S substituting for Ni at the coincidence interface of NiAl(110) with two sheets of graphene (substituting on the most open Ni site, one solute atom per 1.04 nm², matched at 9:20 surface cells, rotated by 30°, graphene strained by 0.8% and -1.2%) was studied in r²SCAN+rVV10 (remark: not checked against measurements; an idealized interface, with no sites tried inside the graphene; the solute relaxes over 1 Å off that site), where its E_seg relative to a substitutional site in bulk NiAl (negative if bound) equals -3.09 eV.